Q: What does r2SCAN give for Sc₄SiTe₃ [P2/c, No. 13]?
A: The resistivity ρ at 300 K is 35.6 μΩ·cm.